Calculated properties

## Ag2PO4 (Fddd), (001)-oriented surface, thickness t = 5.9 Å
DFT-HSE06 results
density of states within about 0.2 eV of the Fermi level: 0.313 states/eV per atom

## V6Cu3Ag (Amm2)
DFT-r2SCAN results
energy of formation: 0.08 eV per atom

## Sc6InGaAl4N12 (Cm)
WC results
remark: doubtful: it includes the strain energy of another functional's geometry
energy of mixing from Sc3GaAl2N6 and Sc3InAl2N6 in the P3m1 structure: -3.247 meV/atom

## Ba2IrO4 (I4/mmm), F substituting for O (next to 1 Ir), 1 in 20
TM results
density of states within about 0.4 eV of the Fermi level: 0.429 states/eV per atom